Calculated properties

1. amorphous InGaZnO4, O atom (bonded to 1 In and 2 Ga; 2.57 Å from the defect) at interstitial H (charge -1; as H on metal; nearest metals Zn at 1.7 Å, Ga at 1.9 Å, In at 3.0 Å, In at 3.3 Å and Zn at 3.4 Å): r2SCAN (remark: not checked against measurements; a learned potential made the glass; usually not the lowest form at this charge; without the cell's charged background, about 0.2 eV higher per unit of positive charge; with the core hole its sign may differ) ΔE<sub>B</sub>(O 1s, initial state) with respect to the pristine-film O average -0.07 eV, O 1s binding energy shift in the initial-state approximation, relative to the same atom without the defect -0.36 eV